Crystal & Symmetry & System & Functional & Result \\
\hline
triclinic C₁₆H₄Cl₄N₄ & P1̄ & - & HSE06+D3 & maximum distance from H to its first-shell neighbors 1.083 Å \\
C4H5N3O2 & P1 & at 3 GPa & r2SCAN+D3(BJ) & maximum distance from H to its first-shell neighbors 1.085 Å; volume change -12.36 % \\
KH2PO3S & Cm & +2% biaxial strain in the (001) plane & GGA-PBEsol & maximum distance from H to its first-shell neighbors 1.051 Å; strain perpendicular to the (001) plane -0.945 % \\
triclinic C₆H₈N₁₀O₁₀ & P1̄ & - & HSE06+D3 & maximum distance from H to its first-shell neighbors 1.029 Å \\
triclinic C₉H₇N₅ & P1̄ & at 1.5 GPa & HSE06+D3 & maximum distance from H to its first-shell neighbors 1.087 Å; volume change -8.944 % \\
triclinic C₁₄H₄S₁₂ & P1̄ & (010)-plane biaxial strain: +2.4% & r2SCAN+D3(BJ) & maximum distance from H to its first-shell neighbors 1.084 Å; strain perpendicular to the (010) plane -1.248 % \\
monoclinic C₇H₃IN₄ & P2₁ & at 1.5 GPa & r2SCAN+D3(BJ) & maximum distance from H to its first-shell neighbors 1.081 Å; volume change -8.625 % \\
triclinic C₁₆H₁₁N₃ & P1̄ & at 1 GPa & HSE06+D3 & maximum distance from H to its first-shell neighbors 1.083 Å; volume change -7.088 % \\
monoclinic C₂₆H₁₆O₂ & P2₁/c & at 1 GPa & HSE06+D3 & maximum distance from H to its first-shell neighbors 1.084 Å; volume change -7.412 % \\
C12H6N2O2S2 & P21/c & at 4 GPa & r2SCAN+D3(BJ) & maximum distance from H to its first-shell neighbors 1.078 Å; volume change -14.65 % \\
monoclinic C₈H₇Cl₄N₂O₂ & P2₁/m & at 3 GPa & r2SCAN+D3(BJ) & maximum distance from H to its first-shell neighbors 1.089 Å; volume change -11.31 % \\
triclinic C₇H₅Br₂NO₂ & P1̄ & uniaxial [001] strain of -1% & r2SCAN+D3(BJ) & maximum distance from H to its first-shell neighbors 1.088 Å \\
C12H12N2Te2 & P-1 & +1.2% uniaxial strain along [001] & r2SCAN+D3(BJ) & maximum distance from H to its first-shell neighbors 1.094 Å \\
triclinic C₆H₉N₅Pd & P1̄ & - & r2SCAN+D3(BJ) & maximum distance from H to its first-shell neighbors 1.092 Å \\
orthorhombic C₁₂H₁₄Ru & P2₁2₁2₁ & at 3 GPa & r2SCAN+D3(BJ) & maximum distance from H to its first-shell neighbors 1.098 Å; volume change -12.92 % \\
triclinic C₈H₆N₂O₂Te₄ & P1̄ & - & r2SCAN+D3(BJ) & maximum distance from H to its first-shell neighbors 1.091 Å \\
orthorhombic C₂H₆Cl₅TaTe & Cmc2₁ & at 3 GPa & r2SCAN+D3(BJ) & maximum distance from H to its first-shell neighbors 1.086 Å; volume change -14.27 % \\
triclinic C₁₂H₄I₄O₂S₄ & P1̄ & at 1.5 GPa & r2SCAN+D3(BJ) & maximum distance from H to its first-shell neighbors 1.079 Å; volume change -8.178 % \\
monoclinic C₈H₈Br₄ & P2₁/c & (001)-plane biaxial strain: +2.25% & HSE06+D3 & maximum distance from H to its first-shell neighbors 1.097 Å; strain perpendicular to the (001) plane -1.462 % \\
triclinic C₉H₅N & P1̄ & (010)-plane biaxial strain: +3% & r2SCAN+D3(BJ) & maximum distance from H to its first-shell neighbors 1.085 Å; strain perpendicular to the (010) plane -1.079 % \\
triclinic C₁₇H₂₂B₁₀ & P1̄ & at 4 GPa & r2SCAN+D3(BJ) & maximum distance from H to its first-shell neighbors 1.181 Å; volume change -16.14 % \\
monoclinic Sn₂H₂Cl₄ & P2₁/c & at 2 GPa & r2SCAN+rVV10 & maximum distance from H to its first-shell neighbors 1.692 Å; volume change -12.34 % \\
triclinic C₆H₁₆O₁₄ & P1̄ & at 2 GPa & HSE06+D3 & maximum distance from H to its first-shell neighbors 1.007 Å; volume change -5.159 % \\
C18H12Br4 & P-1 & +1.2% biaxial strain in the (001) plane & HSE06+D3 & maximum distance from H to its first-shell neighbors 1.087 Å \\
LiLa2O3H & Immm & - & HSE06 hybrid DFT & maximum distance from H to its first-shell neighbors 1.778 Å \\
monoclinic C₁₄H₁₀ & P2₁ & at 2 GPa & r2SCAN+D3(BJ) & maximum distance from H to its first-shell neighbors 1.084 Å; volume change -11.18 % \\
triclinic C₁₂H₈Br₂AuN₄ & P1̄ & at 2.5 GPa & r2SCAN+D3(BJ) & maximum distance from H to its first-shell neighbors 1.083 Å; volume change -11.57 % \\
monoclinic C₂₄H₂₈N₂O₄ & C2/c & at 2 GPa & r2SCAN+D3(BJ) & maximum distance from H to its first-shell neighbors 1.090 Å; volume change -10.89 % \\
C8H7BrO2Ru & P-1 & - & r2SCAN+D3(BJ) & maximum distance from H to its first-shell neighbors 1.094 Å \\
monoclinic C₁₀H₁₈ & P2₁/c & at 1.5 GPa & HSE06+D3 & maximum distance from H to its first-shell neighbors 1.099 Å; volume change -9.860 % \\
triclinic C₇H₇ClO₄ & P1̄ & at 0.5 GPa & r2SCAN+D3(BJ) & maximum distance from H to its first-shell neighbors 1.082 Å; volume change -3.481 % \\
triclinic C₁₀H₁₆O₅ & P1 & - & rVV10 & maximum distance from H to its first-shell neighbors 1.104 Å \\